compound & symmetry & system & functional & valence band maximum below the vacuum level [eV] \\
\hline
Y2HfO4F2 & P-3m1 & (0001) surface & r2SCAN+rVV10 & 5.83 \\
Ba$_4$As$_2$Te (100) surface & #122 & - & r2SCAN+rVV10 & 3.72 \\